Calculated properties

## BaGa2Te4 [Cccm]
r2SCAN+rVV10 results
me*[100]: 0.25 mₑ
me* along c: 0.26 mₑ
me*[010]: 0.26 mₑ

## nickel chromium titanium sulfide (NiCrTiS4) [Imma, No. 74]
r²SCAN results
g(EF): 0.12 per eV per atom

## indium chromium fluoride (In2CrF6) [P-1, No. 2]
r2SCAN+U results
maximum local spin magnetic moment μ_spin within a sphere: 3.07 Bohr magnetons

## ordered Hf0.75Zr0.25Se2 [R-3m, No. 166]
r2SCAN+rVV10 results
bulk modulus K: 33 GPa